{"compound": "monoclinic K2Li2HfTe4", "space_group": "No. 12", "method": "HSE06 hybrid DFT", "elastic Debye temperature [K]": 188.0}
{"compound": "trigonal Ba3SrFe2S9", "space_group": "No. 156", "method": "r2SCAN meta-GGA", "remark": "not the ground state", "density of states within about 0.4 eV of the Fermi level [states/eV per atom]": 0.533, "largest spin moment on one atom [μB]": 3.305}
{"compound": "Mn3Co3Ni2", "space_group": "Immm", "system": "+2% biaxial strain in the (100) plane", "method": "HSE12s", "density of states within about 0.2 eV of the Fermi level [states/eV per atom]": 0.528, "spin polarisation near the Fermi level [%]": -63.09, "largest spin moment on one atom [μB]": 3.852}
{"compound": "rhombohedral Co4Pd", "space_group": "No. 166", "method": "GGA-PBEsol", "volume [Å³ per atom]": 11.4}